orthorhombic Hf2O8TiZr (C222) ((001)-plane biaxial strain: +1.5%, cell clamped out of plane) was studied in PET-MAD-S 1.6+D3(BJ) (machine-learned potential), where its min. optical phonon freq. at Γ (imag. as negative) equals 102.5 1/cm.
Within SevenNet-0 (machine-learned potential), tetragonal hafnium germanate (P-42_1m) is found to have an isotropic shear modulus μ (Hill approximation) of 100.2 GPa, an isotropic Young's modulus in the Voigt–Reuss–Hill (VRH) scheme of 257.1 GPa, a C11 of 255.7 GPa, a C12 of 150.4 GPa, a C13 of 144.9 GPa and a C33 of 426.1 GPa.